Simulation summary

low-density amorphous InGaZnO4 (mass density 5.24 g/cm³) containing an H_i defect was studied in HISS (remark: a learned potential made the glass; the activation energy is too high, to judge by measurements), where its σ_Em,LR over samples, from the deepest site, q = +1 equals 0.16 eV.